Within r²SCAN with HSE06 band edges, a Sb substitutional on Zr (Sb_Zr) in polar orthorhombic zirconia (remark: the host's gap may be too narrow; this method missed its lab check) is found to have a transition level above valence band (+1/-1) of 3.21 eV and a transition level below conduction band (+1/-1) of 2.29 eV. Within dielectric-dependent range-separated hybrid r²SCAN, W substitutional at the Si site of freestanding single-layer WSi₂N₄ (remark: an unsure charge correction; such values missed their lab check) is found to have a transition level above valence band (-1/-2) of 3.46 eV, a transition level below conduction band (-1/-2) of -0.21 eV and a transition level relative to the vacuum level (-1/-2) of -2.33 eV. Within G0W0@r²SCAN + r²SCAN relaxation energies, As on Ga's site in α-Ga2O3 (R-3c) (remark: the host's gap may be too narrow; not converged with the cell's size; not checked against measurements) is found to have a transition level above valence band (+2/0) of 3.80 eV. In experiments on Si (Fd-3m), the defect level below the conduction band is 0.142 eV (for N, donor, implanted at 625 C, possibly interstitial N). Within HISS, an interstitial N atom (Nᵢ) in silicon-I (M_tot = 0 μ_B at q = +1, M_tot = 1 μ_B at q = 0) (remark: this method missed its lab check) is found to have a transition level above valence band (+1/0) of 0.67 eV and a transition level below conduction band (+1/0) of 0.75 eV.